First-principles data

crystal	system	method	remark	result
(Y, Ta)-codoped t-Hf₀.₅Zr₀.₅O₂ (P42/nmc) with dopants on 6.25% and 6.25% of cation sites, respectively	coherent with the (001) plane of the polar phase at 0% biaxial strain, in its own most stable orientation, one SQS supercell (Hf₁₄Zr₁₄Y₂Ta₂O₆₄)	r2SCAN+rVV10	-	effective coordination number of Ta 4.9; mean interatomic distance from Ta to its bonded neighbors 1.956 Å; effective coordination number of O 3.1; mean interatomic distance from O to its bonded neighbors 2.129 Å
the aqueous oxidation of the Ge-H bond of GeH(GeH3)2-H (a cluster model of germanium) by H2O2 with HF	3 further explicit waters, etchant at 1 mol/L, its parts already together, one-step oxidation	PBE0-D3(BJ)/SMD//B3LYP-D4	this method missed its lab check; the change with temperature is unreliable; B3LYP-D4 and ωB97M-V disagree, so the saddle may be misplaced; ωB97M-V's barriers for Ge and SiGe are far above those from measured etch rates	log10(k_Eyring/s⁻¹) per bond at 80 °C with 1 mol/L pre-associated etchant -5.5
InSb	interstitial B atom (Bᵢ)	HSE	a lower state may be missing; this method missed its lab check	highest thermodynamically stable charge state 1 e; lowest stable charge state q 0.00 e
isolated slab with 3 metal-atom layers built from bulk P21/c ZrO₂ in the (111) orientation	bare slab, in-plane cell relaxed, areas from the unrelaxed cell	r2SCAN+rVV10	not checked against measurements	⟨q_Bader⟩ of cations in cation layer 1 (surface layer = 1, average of both faces) 2.63 e; ⟨q_Bader⟩ of cations in cation layer 2 (surface layer = 1, average of both faces) 2.67 e
Si(001)-(2×1) with no spectator adsorbates around the reaction site	reaction H* + H* → H2(g) (recombinative desorption) at the two atoms of one dimer (Ge-H and Ge-H), surface cell area 2.36 nm²	transition-state theory on RPBE//r2SCAN+rVV10	r2SCAN+rVV10 missed its lab check on barriers; a higher saddle may lie on the way; other bonds change too; the surface rearranged as it relaxed	common logarithm of the reaction rate constant over the barrier (s⁻¹) at T = 400 °C 0.6; common logarithm of the reaction rate constant over the barrier (s⁻¹) at T = 600 °C 3.6; common logarithm of the reaction rate constant over the barrier (s⁻¹) at T = 800 °C 5.5; common logarithm of the reaction rate constant over the barrier (s⁻¹) at T = 1000 °C 6.8
restructured clean β-Ga₂O₃(010) after a surface hydrogen uptake of 7.3 atoms nm⁻²	surface unit cell of 1.37 nm²	r2SCAN+rVV10	a rebuilt layer, which a real surface needn't reach	highest occupied energy level in the top half of the slab with respect to vacuum -6.37 eV; conduction band minimum of the slab's upper half relative to vacuum -2.77 eV
gaseous GeMe2(vinyl)	name: dimethyl(vinyl)germanium	ωB97M-V without VV10//ωB97X-D3(BJ)	not checked against measurements	mean static electronic polarizability ⟨α⟩ 13.2 Å^3
sublimation Ti2(C6H15NSi)2(NMe2)4(s) → Ti2(C6H15NSi)2(NMe2)4(g) (C6H15NSi has SMILES CC(C)(C)[Si](C)(C)[N-2])	P21/c molecular crystal with 2 formula units in the primitive unit cell	r2SCAN-D4//rev-vdW-DF2	the same calculation in rev-vdW-DF2 missed its lab check on differences between like compounds	magnitude of the static lattice energy (vibrations neglected) 132.9 kJ mol⁻¹; molar enthalpy of sublimation at T = 298 K 129.9 kJ mol⁻¹; dispersion component (D4) of the static energy of sublimation 95.9 kJ mol⁻¹